DFT (r2SCAN) run on Au in Fm-3m, N migration by the interstitial mechanism, fcc finished: ΔEm for 3D migration = 0.66 eV
RPA+ on HSE06's orbitals run on polar orthorhombic HfO2, carbon hopping between interstitial positions, net charge +4 (remark: this method missed its lab check) finished: energy barrier to migration along [0 0 1] = 0.82 eV
RPA+ on r²SCAN's orbitals run on zinc-blende BN, zinc hopping between interstitial positions, doubly positive (remark: this method missed its lab check) finished: ΔEm for three-dimensional migration = 1.53 eV
DFT (r2SCAN) run on Ga2O3, Fe migration by the interstitial mechanism, β-phase, charge +3, unpaired electrons: 5 (remark: this method missed its lab check) finished: energy barrier to migration along [0 1 0] = 0.69 eV
RPA+ on r²SCAN's orbitals run on 4H-SiC, potassium hopping between interstitial positions, singly positive (remark: r2SCAN's barrier changed by -0.42 eV from the smaller supercell to the larger, so it may not be converged in the cell's size; At the highest saddle the closed shell isn't the lowest electronic state; r2SCAN's gap at that k-point is only 0.47 eV in one structure, and the RPA is unsure at small gaps; this method missed its lab check) finished: E_mig (within the (0 0 1) plane) = 1.91 eV
DFT (r2SCAN) run on zinc-blende CdTe, palladium hopping between interstitial positions, net charge 0 (remark: this method missed its lab check) finished: ΔEm for three-dimensional migration = 0.31 eV
DFT (r2SCAN) run on hexagonal La2O3, hafnium hopping between interstitial positions, net charge +4 finished: E_mig within the (0 0 1) plane = 1.42 eV, upper-bound migration barrier for 3D percolation = 2.69 eV
hybrid DFT (HSE06) run on garnet Y3Al5O12, nickel hopping between interstitial positions, doubly positive, unpaired electrons: 2 (remark: this method missed its lab check) finished: ΔEm for three-dimensional migration = 0.86 eV
RPA+ on r²SCAN's orbitals run on diamond-cubic Ge, boron hopping between interstitial positions, singly positive finished: ΔEm for three-dimensional migration = 0.43 eV
CCSD(T) embedded in RPA+ run on orthorhombic YF3, iron hopping between interstitial positions, net charge 0, unpaired electrons: 2 (remark: The lowest form's or the saddle's largest moves, in the smaller cell and then in HSE06, add up to over 0.8 Å, so HSE06's value is less sure; The program warned of embedding_open_shell_cut; this method missed its lab check) finished: energy barrier to migration along [0 1 0] = 0.19 eV
RPA+ on r²SCAN's orbitals run on wurtzite GaN, tin hopping between interstitial positions, doubly positive (remark: this method missed its lab check) finished: E_mig (within the (0 0 1) plane) = 1.23 eV
RPA+ on HSE06's orbitals run on zinc-blende GaP, gold hopping between interstitial positions, singly positive (remark: In earlier runs, with structures that HSE06 relaxed itself, its barrier was 0.37 eV, so r2SCAN's may not suit this or the later methods) finished: ΔEm for three-dimensional migration = 0.46 eV
RPA+ on HSE06's orbitals run on orthorhombic Si2N2O, zinc hopping between interstitial positions, doubly positive (remark: this method missed its lab check) finished: energy barrier to migration along [0 0 1] = 0.77 eV
RPA+ on r²SCAN's orbitals run on BAs, Zr migration by the interstitial mechanism, zinc-blende, charge 0 (remark: this method missed its lab check) finished: ΔEm for three-dimensional migration = 2.34 eV
HSE06 on a learned potential's paths run on triclinic BaSi7P10 in P1, #1, barium vacancy diffusion, ion charge: 2, path: the easiest finished: diffusion barrier = 4.52 eV
DFT (r2SCAN) run on θ-Al2O3, diffusion of the Ga_Al-V_Al complex, triply negative (remark: this method missed its lab check) finished: energy barrier to migration along [0 1 0] = 2.56 eV